First-principles data

Crystal & Space group & Case & Theory & Remark & Result \\
\hline
uncovered (111) face of copper & - & surface Cu atom (bonded to 9 Cu, and to Si and Br of the adsorbate; 0.1 Å above the adsorbate-free surface's top heavy atom) beside reacted SiH2Br2 (split into BrH2Si (on Cu) and Br (on Cu)), coverage 1.14 per nm² & PBEsol ΔSCF on r2SCAN+rVV10 geometries & its lab check passed, but had no case like this; other products may be lower & Cu 2p3/2 core-level binding energy relative to E$_F$ (calibrated against one experimental peak) 932.81 eV; Cu 2p3/2 relative binding energy (substrate line set to zero) 0.00 eV \\
aqueous [Co(C$_{10}$H$_{12}$N$_2$O$_8$)(OH)]³⁻ ion & - & distorted octahedral, quartet, ligand bound by 2 amine N and 3 carboxyl O; ligand, in any protonation state: ethylenediaminetetraacetate & B3LYP-D4/C-PCM with no outer waters & - & O–H bond length of the H with the most positive partial charge 0.967 angstrom; ZPE correction 653.2 kJ/mol; number of atoms coordinated to Co 6 \\
intermetallic ScAl & No. 221 & Pd incorporated on the Al sublattice (Pd$_{Al}$) & optB86b-vdW on r2SCAN geometries & not checked against measurements & dissolution energy of Pd with elemental bulk Pd and Al as reference states -0.59 eV \\
reaction MoCp(CO)2(NO)* + O* → Mo(cyclo[CCHCHCHCH])(CO)2(NO)* + OH* on Mo(321) precovered with 10.8 O per nm² & - & 1.67 nm² cell & RPBE//rev-vdW-DF2 & the clean surface's cell may differ in width & ΔE$_{TS}$ relative to the clean surface (gas-phase reference for both) 4.64 eV \\
SiGe (F-43m) with Mg on 6.25% of the Ge sites (1.5×10²¹ cm⁻³) & - & ordered alloy, periodic array of neutral dopants, at the undoped r2SCAN lattice, no spin-orbit coupling & r2SCAN meta-GGA & the same calculation in HSE06 missed its lab check & calculated bandgap shift of the undoped host with the same number of holes and a uniform compensating background 0.064 eV; optical mass m$_{opt}$ with the acceptors replaced by host atoms and jellium at the same hole count 0.394 mₑ; unscreened plasma energy E$_p$ of the host crystal with the same hole density compensated by jellium instead of dopant ions 3.20 eV \\
magnesium cadmium telluride (Mg$_3$CdTe$_4$) & No. 215 & interstitial Cu (Cu$_{i}$), an ordered alloy & DD-RSH-CAM & a lower state may be missing; spin-orbit coupling matters here, and is left out; less sure for a partly filled d or f shell; this method missed its lab check & (+/-) defect level above the top of the valence band 3.00 eV; (+/-) defect level below the bottom of the conduction band 0.35 eV \\
dried amorphous SiO$_2$ substrate with exposed, strained silicon sites and 1.4 × 10¹⁴ free OH groups per cm² & - & C atom (in C9H17N2Zr; bonded to 3 H and N; one of 4 alike) of reacted ZrCp(NMe2)3 (split into C9H17N2Zr (on O) and C2H6N (on Si)), coverage 0.69 per nm² & HSE06 ΔSCF on r2SCAN+rVV10 geometries & not checked against measurements; one small patch, and a learned potential made the glass; the surface is metastable, as it has a lower form; other products may be lower & ΔBE(C 1s) relative to C bound to 3 H and N in CpZr(NMe2)3 vapor -0.01 eV \\
protolytic elimination of HCl from Ta(OH)$_3$Cl$_2$ + H$_2$O to form Ta(OH)$_4$Cl in the gas phase & - & - & transition-state theory with Eckart tunneling on PBE0-D3(BJ)//ωB97X-D3(BJ) & the same calculation in ωB97M-V missed its lab check on rates & decadic logarithm of the reaction rate constant in cm³ per molecule per second at 100 °C in the high-pressure limit -14.6; decadic logarithm of the reaction rate constant in cm³ per molecule per second at 200 °C in the high-pressure limit -14.3; decadic logarithm of the reaction rate constant in cm³ per molecule per second at 300 °C in the high-pressure limit -14.1; decadic logarithm of the reaction rate constant in cm³ per molecule per second at 400 °C in the high-pressure limit -14.0 \\